- half-Heusler CoSbTi, biaxially strained by -1.2% in the (001) plane: WC strain-induced change in total energy 5.241 meV/atom, mean in-plane stress (negative in compression) -3.985 GPa
- griceite (FLi), [001] axis strained uniaxially by +1.5%: DFT-PBE strain-induced change in total energy 0.525 meV/atom, applied uniaxial stress (σ > 0 for tension) 1.293 GPa
- hexagonal diamond Si in P6₃/mmc, [112̄0] axis strained uniaxially by +0.8%: GFN1-xTB (tight binding) strain-induced change in total energy 0.553 meV/atom, applied uniaxial stress (σ > 0 for tension) 1.005 GPa
- MgO₃Zn₂ in I4̄m2, biaxially strained by +1% in the (100) plane: PET-MAD-S 1.6 (machine-learned potential) strain-induced change in total energy 1.627 meV/atom, mean in-plane stress (negative in compression) 2.260 GPa
- CsCl-type AuZn, [111] axis strained uniaxially by +0.5%: MACE-MPA-0 (machine-learned potential) strain-induced change in total energy 0.135 meV/atom, applied uniaxial stress (σ > 0 for tension) 0.531 GPa
- B₂NP in P4̄m2, [001] axis strained uniaxially by +1.5%: DFT-r2SCAN strain-induced change in total energy 2.798 meV/atom, applied uniaxial stress (σ > 0 for tension) 7.168 GPa
- sphalerite-type CdTe, (001)-plane biaxial strain: +2%, cell clamped out of plane: LAK strain-induced change in total energy 6.832 meV/atom, mean in-plane stress (negative in compression) 1.462 GPa
- zinc-blende GaAs in F-43m, -3% biaxial strain in the (111) plane: GFN1-xTB (tight binding) strain-induced change in total energy 16.65 meV/atom, mean in-plane stress (negative in compression) -3.969 GPa
- hexagonal GaN, biaxially strained by +0.8% in the (112̄0) plane: PET-OMat-S (machine-learned potential) strain-induced change in total energy 1.740 meV/atom, mean in-plane stress (negative in compression) 2.977 GPa
- rutile-type IrO₂, biaxially strained by -0.75% in the (100) plane: MACE-MPA-0 (machine-learned potential) strain-induced change in total energy 0.930 meV/atom, mean in-plane stress (negative in compression) -1.775 GPa
- graphite (C) in P63/mmc, +2.4% biaxial strain in the (0001) plane: GFN1-xTB (tight binding) strain-induced change in total energy 43.02 meV/atom, mean in-plane stress (negative in compression) 31.73 GPa
- wurtzite AlN in P63mc, -2% biaxial strain in the (0001) plane: PET-OMat-S (machine-learned potential) strain-induced change in total energy 12.72 meV/atom, mean in-plane stress (negative in compression) -9.868 GPa
- B1 MgO, under +1.5% shear between [001] and [110]: rigid-ion Morse (force field) strain-induced change in total energy 0.703 meV/atom, shear stress 1.577 GPa
- zinc-blende AlP, +2% strain along [001], no Poisson relaxation: PET-OMAD-S (machine-learned potential) strain-induced change in total energy 3.129 meV/atom, applied uniaxial stress (σ > 0 for tension) 2.414 GPa
- AsB₂Sb in P4̄m2, biaxially strained by +3.6% in the (001) plane: PBE+D4 strain-induced change in total energy 29.05 meV/atom, mean in-plane stress (negative in compression) 7.830 GPa
- K4ZnAs2 in R-3m, -1% biaxial strain in the (0001) plane: DFT-PBEsol strain-induced change in total energy 0.946 meV/atom, mean in-plane stress (negative in compression) -0.389 GPa